Calculated properties

We ran PW91 on Cu3In in P-3m1 (at 2 GPa) (remark: doubtful) and found that its density of states within about 0.2 eV of the Fermi level is 0.303 states/eV per atom.
We ran TPSS on MoSiC2 in P-4m2 (+3% biaxial strain in the (001) plane, other dimensions held) and found that its density of states within about 0.2 eV of the Fermi level is 0.664 states/eV per atom and its mean Fermi velocity is 3.964 10⁵ m/s.
We ran r2SCAN meta-GGA on CoNiRuSi6 in P3m1 and found that its density of states within about 0.2 eV of the Fermi level is 0.347 states/eV per atom.
When S2Se2SnTi in C2/m (+3% uniaxial strain along [010]) is calculated with SCAN, the density of states within about 0.2 eV of the Fermi level is 0.208 states/eV per atom.
When Nd2O2Se in P-3m1 is calculated with DFT (PBE), the density of states within about 0.2 eV of the Fermi level is 2.274 states/eV per atom, the spin polarisation near the Fermi level is 100 % and the largest spin moment on one atom is 2.867 μB.
When WP in P-6m2 (+1.5% biaxial strain in the (0001) plane) is calculated with TPSS, the density of states within about 0.2 eV of the Fermi level is 0.422 states/eV per atom and the mean Fermi velocity is 6.339 10⁵ m/s.
We ran DFT (PBEsol) on Ge4Pd3Pt in Pm and found that its density of states within about 0.2 eV of the Fermi level is 0.291 states/eV per atom.
We ran PBEsol+D3(BJ) on Li2AuSn in F-43m (+2.4% biaxial strain in the (111) plane, other dimensions held) and found that its density of states within about 0.2 eV of the Fermi level is 0.265 states/eV per atom and its mean Fermi velocity is 10.12 10⁵ m/s.
When magnesium silicon arsenide in P3m1 is calculated with DFT-LDA, the density of states within about 0.2 eV of the Fermi level is 0.228 states/eV per atom and the mean Fermi velocity is 2.814 10⁵ m/s.
When HfZrW2Mo2 in Imm2 (+0.75% biaxial strain in the (001) plane) is calculated with vdW-DF-C09, the density of states within about 0.2 eV of the Fermi level is 0.494 states/eV per atom, the energy relative to the unstrained cell is 1.854 meV/atom and the mean in-plane stress, positive in tension is 2.152 GPa.
We ran DFT (PBEsol) on Nb2Se5 in I4/mmm and found that its density of states within about 0.2 eV of the Fermi level is 0.533 states/eV per atom.
When SSe4Sn2Zn3 in Cm is calculated with r2SCAN meta-GGA, the density of states within about 0.2 eV of the Fermi level is 0.072 states/eV per atom.
We ran DFT (PBE) on C2Fe3Ni3 in C2 (-3% uniaxial strain along [001]) and found that its density of states within about 0.2 eV of the Fermi level is 0.739 states/eV per atom, its spin polarisation near the Fermi level is -31.82 % and its largest spin moment on one atom is 2.185 μB.
We ran r2SCAN meta-GGA on CTaTi in P3m1 and found that its density of states within about 0.2 eV of the Fermi level is 0.896 states/eV per atom and its mean Fermi velocity is 2.839 10⁵ m/s.
We ran r2SCAN meta-GGA on HgSbS2 in R-3m and found that its density of states within about 0.2 eV of the Fermi level is 0.475 states/eV per atom and its mean Fermi velocity is 6.440 10⁵ m/s.
We ran BLYP on HfNbSi4 in Amm2 and found that its density of states within about 0.2 eV of the Fermi level is 0.439 states/eV per atom.